{"compound": "Suzuki phase Cl8MnNa6", "system": "Mg_Na, doped with 16.7% magnesium", "method": "LDA", "remark": "doubtful: the moment doesn't fit the electron count, so bands are partly filled on this k-mesh", "calculated largest eigenvalue gap in the neighborhood of the Fermi level [eV]": 1.758, "calculated energy separation between the highest filled and lowest empty states [eV]": 0.000}
{"compound": "HfIr3", "system": "(111) film, about 9 Å thick", "method": "r²SCAN", "density of states within about 0.2 eV of the Fermi energy [states/eV per atom]": 0.991}
{"compound": "monoclinic LiN6NaSi4", "space_group": "Cm", "method": "r²SCAN+D3(BJ)", "atomic volume [A^3/atom]": 10.1}
{"compound": "chalcopyrite copper indium disulfide", "space_group": "I-42d", "system": "Co_Cu, 1-in-8 replacement", "method": "PET-OMat-S+D3(BJ) (machine-learned potential)", "substitution energy E_sub [eV]": 0.62}
{"compound": "triclinic Br3ClCs2Ge2I2", "space_group": "P1", "method": "PBEsol", "remark": "doubtful: it includes the strain energy of another functional's geometry", "Cs2Ge2Cl3Br3–Cs2Ge2I3Br3 mixing energy (Cm endmembers as reference) [meV/atom]": 3.721}
{"compound": "TaNb2Ru9", "space_group": "P4/mmm", "system": "neutral Nb vacancy, 24-atom cell", "method": "revPBE", "density of states within about 0.4 eV of the Fermi energy [states/eV per atom]": 1.232}
{"compound": "(100)-oriented monoclinic Hf3N6TiZr2 surface", "space_group": "C2/m", "system": "14.2-Å-thick slab", "method": "PBEsol", "average distance from each atom to its closest neighbor [Å]": 2.162, "slab thickness d between the centres of the outermost atoms [Å]": 12.54, "shortest nearest-neighbor distance [Å]": 2.037}
{"compound": "Nb3Mo3Al2", "space_group": "Pmm2", "method": "MACE-MPA-0 (machine-learned potential)", "G_Hill [GPa]": 76.73, "Hill Young's modulus E_H [GPa]": 201.1, "Poisson's ratio (Voigt–Reuss–Hill average)": 0.310}